{"compound": "amorphous In-Ga mixed oxide with a molar In-to-Ga ratio of 2:1", "system": "O atom (neighbours Ga at 1.86 Å (which has 4 O), In at 2.10 Å (5 O), In at 2.14 Å (6 O)), defect-free, quenched sample 8", "method": "r2SCAN ΔSCF", "remark": "not checked against measurements; a learned potential made the glass", "core-level O 1s binding-energy shift (relative to its element's mean in the defect-free film) [eV]": -0.12}
{"compound": "InGaZnO4 in a low-density amorphous state at 5.53 g/cm³", "system": "O atom (neighbours Ga at 1.82 Å (which has 4 O), In at 2.13 Å (3 O), In at 2.20 Å (6 O); 2.95 Å from the defect) at an O vacancy with one H 2.7 Å away (charge -1; as H on metal; the missing O was bonded to 2 In and 1 Zn; the metals nearest to the vacant site are Zn at 1.7 Å, In at 1.7 Å, In at 2.3 Å, Zn at 3.2 Å and In at 3.3 Å)", "method": "r2SCAN ΔSCF", "remark": "not checked against measurements; a learned potential made the glass; metals trap two of the electrons, and in HSE06 such forms are almost never as stable as charge +1; without the cell's charged background, about 0.2 eV higher per unit of positive charge", "core-level O 1s binding-energy shift (relative to its element's mean in the defect-free film) [eV]": -0.36}